DFT results

formula  symmetry  case  theory  average electron effective mass [m_0]
GeSiN2O  Cc, monoclinic  +1% (100) biaxial strain  DFT-LDA  0.47
Sr2Li2CTe  Pmn21, orthorhombic  -  GGA-PBE  0.22